Simulation summary

hydrogen interstitial close to the amorphous ZrO2/amorphous Al2O3 interface, 2.8 Å from interface 1 in a-ZrO2, bonded to 1 O for q = +1 and to 2 Zr for q = -1; DFT-r2SCAN (remark: one site in one model; shallow levels aren't counted; its depth differs with its charge); stable charge state at the VBM of amorphous ZrO2 1 e; equilibrium defect charge in the n-type limit, E_F = E_C of amorphous ZrO2 -1 e